Computed values

GGA-PBE predicts that a neutral missing Ge atom in a sheet of SnGeSe<sub>4</sub> (36-atom simulation cell) (remark: doubtful) has a WF of 5.53 eV.
GGA-PBEsol predicts that the (11-20) surface plane of FeSb (iron monoantimonide) (P6<sub>3</sub>/mmc, no. 194) (slab thickness = 6.0 Å) has a WF of 4.35 eV.